{"compound": "the gas-phase abstraction GeH4 + CF3 → GeH3 + CHF3", "method": "ωB97X-D3(BJ)", "298 K reaction entropy at 1 bar [J/(mol K)]": 7.5, "ΣZPE(products) − ΣZPE(reactants) [kJ/mol]": 9.3}
{"compound": "reaction of SiCl(CH₃)₃ with CH₃CH₂OH to form Si(CH₃)₃(OCH₂CH₃) and HCl in the gas phase", "method": "ωB97X-D3(BJ)", "298 K reaction entropy at 1 bar [J/(mol K)]": -14.8, "ΣZPE(products) − ΣZPE(reactants) [kJ/mol]": -10.7}